Compound, Space group, Case, Functional, Remark, Result, measured
Al3Hf3NiPt2 (10-10), No. 189, 18.3 Å thick layer, HSE, doubtful, electronic DOS in a window of about ±0.2 eV centered on the Fermi energy 0.308 states/eV per atom, -
Ag2MgSe4Sn, No. 121, "As_Se center, x_As = 25%", r²SCAN, -, "a-axis lattice constant 5.831 angstrom; c lattice constant 12.72 angstrom; doped-site bond distance d_avg, averaged over the 4 nearest neighbours 2.563 angstrom; ΔV_atom/V_atom -1.575 %", -
As3GaIn3P, No. 1, "Sb_As center (next to 4 In), 1 out of 12", r²SCAN, -, substitution energy 0.66 eV, -
SmTl, Pm-3m, "neutral Tl vacancy, 32-atom cell", r²SCAN, doubtful, net spin magnetization integrated over the cell 94.32 Bohr magnetons, -
Ir5Pt, P4/mmm, -, WC, -, electronic DOS in a window of about ±0.2 eV centered on the Fermi energy 1.022 states/eV per atom, -
silver thiophosphate, No. 31, -, GGA-PBEsol, -, E_form -0.20 eV atom⁻¹, -
BaO5SrY2, No. 8, -, r²SCAN, -, E_form -3.44 eV atom⁻¹, -
Au2Nb3, No. 139, "Co_Au center, x_Co = 10%", vdW-DF, -, electronic DOS in a window of about ±0.4 eV centered on the Fermi energy 0.744 states/eV per atom, -
Cu2MoSe4, P-42m, "sheet, 2 layers", LAK, -, ionisation energy 5.40 eV, -
C5Ti3V2 (010), No. 12, 4.2 Å thick layer, r²SCAN, -, specific surface energy 1.77 J/m², -
PTe2Y3 (10-10), No. 164, 3.6 Å thick layer, r²SCAN, -, E_vac − E_F 4.07 eV, -
BiPSc2, No. 194, "Sn_Bi center, 1 out of 8", r²SCAN+rVV10, -, electronic DOS in a window of about ±0.4 eV centered on the Fermi energy 0.482 states/eV per atom, -
manganese gallate (010), No. 12, 4.5 Å thick layer, r²SCAN+rVV10, not the ground state, largest atomic spin magnetic moment 4.388 Bohr magnetons, -
Al2Se3, -, "(110) film, about 7 Å thick, with Te for the outermost Se", HSE, -, ionisation energy 6.20 eV, -
Zr4CN3, P4/mmm, -, HSE, -, calculated energy band gap 0.00 eV, -
Al6Co2Ni3Rh, No. 38, "Fe_Co center (site 2 of 2), 1 out of 4", r²SCAN, -, substitution energy 0.53 eV, -
RbFeSe2, C2/c, -, LDA, -, largest atomic spin magnetic moment 3.269 Bohr magnetons, "ordered moment = 2.66 μB (for Fe, moment perpendicular to chain)"
NaSr3Sb2H, Immm, "(100) surface, 11.8 Å film", SevenNet-0 (machine-learned potential), -, specific surface energy 0.56 J/m², -
Se4Ti5, No. 87, "Hf_Ti center (7-fold site), 1 out of 15", OFR2, doubtful: it includes the strain energy of another functional's geometry, substitution energy 0.27 eV, -
wolframite-type magnesium molybdate, No. 13, "Ge_O center (next to 1 Mg and 2 Mo), 1 out of 16", optB88-vdW+U, -, net spin magnetization integrated over the cell 0.002 Bohr magnetons; largest atomic spin magnetic moment 0.016 Bohr magnetons, -
Zr5C4N, Immm, "(010) surface, 7.0 Å film", r²SCAN+SOC, doubtful, E_vac − E_F 3.31 eV, -
cabriite (CuPd2Sn), -, "Au_Pd center (site 3 of 5), x_Au = 12.5%", r²SCAN, -, electronic DOS in a window of about ±0.4 eV centered on the Fermi energy 0.436 states/eV per atom, -
Ca3Ga4Pt4, No. 121, "Al_Ga center, 1 out of 12", GGA-PBEsol, -, electronic DOS in a window of about ±0.4 eV centered on the Fermi energy 0.337 states/eV per atom, -
rock salt strontium sulfide (110), No. 225, 6.3 Å thick layer, rVV10, -, electron affinity χ 2.77 eV, -
CrRu5Al4, P4/mmm, "(110) surface, 4.2 Å film", r²SCAN+rVV10, doubtful, magnetization M 0.43 μB per atom, -
wolframite-type gallium niobate (001), -, 7.4 Å thick layer, r²SCAN, -, ionisation energy 7.03 eV, -
cubic BiRb3 (110), No. 225, 9.5 Å thick layer, GGA-PBEsol, -, electronic DOS in a window of about ±0.2 eV centered on the Fermi energy 0.810 states/eV per atom, -
Ba3MnGe2O8, P-3m1, -, r²SCAN, -, calculated widest band gap in the vicinity of the Fermi level 2.707 eV; calculated HOMO-LUMO gap 2.707 eV, -
iron(II) molybdate, No. 216, "N_O center, 1 out of 16", GGA-PBEsol, -, "a-axis lattice constant 8.432 angstrom; doped-site bond distance d_avg, averaged over the 2 nearest neighbours 1.783 angstrom; ΔV_atom/V_atom -0.154 %", -
TiTaCo2, P4/mmm, "(110) surface, 4.0 Å film", GGA-PBEsol, -, E_vac − E_F 4.21 eV, -
beta-lithium phosphate, No. 31, "N_O center (site 3 of 3), 1 out of 16", HSE, -, a-axis lattice constant 6.080 angstrom; unit-cell parameter b 5.219 angstrom; c lattice constant 4.900 angstrom; ⟨d_NN⟩ at the dopant site 1.619 angstrom; ΔV_atom/V_atom 1.083 %, -
potassium tetrafluorozincate (100), No. 139, 10.2 Å thick layer, HISS, -, electron affinity χ 0.92 eV, -